DFT results

| Compound | Space group | Case | Method | Result |
|---|---|---|---|---|
| RuNiMgGa | F-43m | - | DFT (r2SCAN) | lowest zone-centre optic mode frequency (negative when imaginary) 191.8 cm⁻¹; electron-phonon coupling constant λ 0.125; electron mean free path at 300 K 21.23 nm |
| cubic Laves phase Cr2Ta | - | uniaxial strain ∥ [111]: +1% | hybrid DFT (HSE06) | lowest zone-centre optic mode frequency (negative when imaginary) 153.0 cm⁻¹ |
| AlBNP | Pmm2 | - | hybrid DFT (HSE06) | lowest zone-centre optic mode frequency (negative when imaginary) 282.1 cm⁻¹ |
| In3ZnSbTe4 | P1 | - | DFT-PBEsol | lowest zone-centre optic mode frequency (negative when imaginary) 49.36 cm⁻¹ |